First-principles data

With DFT-r2SCAN, we obtain for NiAu2CuSn2 (Immm) (+2.25% uniaxial strain along [001]) a lowest zone-centre optic mode frequency (negative when imaginary) of 49.87 cm⁻¹. With DFT-PBEsol, we obtain for Ga2Al2As3P (Fmm2) a lowest zone-centre optic mode frequency (negative when imaginary) of 86.12 cm⁻¹, an average κ_L at room temperature of 26.79 W/(m K) and an isotopically pure lattice thermal conductivity κ_pure at room temperature, averaged over x, y and z of 27.24 W/(m K).